Simulation summary

Crystal & Symmetry & Case & Functional & Remark & Formation energy [eV] \\
\hline
Al1 Ga1 N2 Ti4 & P$\bar{6}$m2 & neutral vacant Al site (Va$_{\mathrm{Al}}$), supercell size: 32 atoms, reference: pure elements & PBEsol & - & 3.2 \\
Hf3 N5 Nb1 Ti1 & R3m & neutral vacant Nb site (Va$_{\mathrm{Nb}}$), supercell size: 40 atoms, reference: pure elements & PET-MAD-S 1.6 (machine-learned potential) & - & 0.6 \\
Sn3 Y4 & I$\bar{4}$3d & neutral vacant Y site (Va$_{\mathrm{Y}}$), yttrium-rich, 28 atoms/cell & BEEF-vdW & doubtful: it includes the strain energy of another functional's geometry & 2.7 \\
Cu7Al & Fm-3m & neutral Al vacancy, 32-atom cell, Al-rich & r2SCAN+D3(BJ) & - & 2.2 \\
K4 N6 O12 Ru1 & R$\bar{3}$ & neutral vacant K site (Va$_{\mathrm{K}}$) (site 1 of 2), supercell size: 46 atoms, reference: pure elements & revTPSS & doubtful: it includes the strain energy of another functional's geometry & 4.7 \\
As6 Ga6 In1 Sb1 & Cm & neutral As-on-Ga antisite (As$_{\mathrm{Ga}}$) (site 6 of 6), supercell size: 42 atoms, reference: pure elements & PBEsol & - & 1.8 \\
Au4 Ba3 La1 & P4/mmm & neutral La-on-Ba antisite (La$_{\mathrm{Ba}}$) (8-fold site), supercell size: 32 atoms, reference: pure elements & r2SCAN & - & 0.0 \\
Cs1 F6 K1 Se1 & P312 & neutral interstitial K (K$_{\mathrm{i}}$), supercell size: 27 atoms, reference: pure elements & HSE06 & doubtful: it includes the strain energy of another functional's geometry & 0.1 \\